| crystal | space group | system | functional | result |
|---|---|---|---|---|
| GeSiO$_4$ | Cmmm, #65 | +1.5% shear, axes [001] and [100] | PBEsol | theoretical min. direct gap 3.040 eV |
| Zn$_2$Cd$_3$S$_3$Te$_2$ | R3m, #160 | - | HSE06 | theoretical min. direct gap 0.734 eV; hole eff. mass (directional harmonic avg.) 0.340 m_0 |
| Mg$_2$Ga$_3$AlO$_8$ | R3m, #160 | ε$_{biax}$ = -1.5% in the (0001) plane | DD-r²SCANH | theoretical min. direct gap 6.777 eV |
| TlCu3O2 | P2 | - | r2SCAN | theoretical min. direct gap 0.319 eV |